First-principles data

When the (101) surface of FeB4 (space group Pnnm) is calculated with r2SCAN, the WF is 4.8 eV.
When ordered ZnSe₀.₂S₀.₈ (space group I-4) is calculated with r2SCAN+rVV10, the shear modulus is 34 GPa and the modulus of elasticity in tension is 90 GPa.
When Zn₂MnTa₂O₈ (space group C2/c) is calculated with HSE06, the calculated minimum vertical gap between the valence and conduction bands is 4.09 eV.
When Rh₄SnSb (space group Cmcm) is calculated with r2SCAN, the K0 is 185 GPa.